Calculated properties

Task: estimate the PBEsol ΔSCF on r2SCAN+rVV10 geometries result for a C atom (in C8H8O2Ru; bonded to H, 2 C and Ru; one of 4 alike) of the adsorbed product of the step Ru(chd)(CO)3 → Ru(chd)(CO)2* + CO (chd = 1,3-cyclohexadiene) on α-cristobalite SiO2(101) surface with 4.9 single silanol groups per nm² (surface coverage 0.61 nm⁻²) (remark: its lab check passed, but had no case like this; the product may have lower forms).
Answer: C 1s XPS binding energy referred to the vacuum level of the surface before adsorption and calibrated to a single measured peak 289.96 eV

Q: What does RPBE ΔSCF on r2SCAN+rVV10 geometries give for a C atom (in CO; bonded to O, and to Ni of the surface) of reacted Mo(CO)6 (split into C5MoO5 (on Al and Ni) and CO (on Ni)) on bare NiAl(110) (coverage 1.08 per nm²) (remark: its lab check passed, but had no case like this; other products may be lower)?
A: The binding energy of the C 1s photoemission line (zero at the Fermi level, calibrated using one measured line) is 285.97 eV.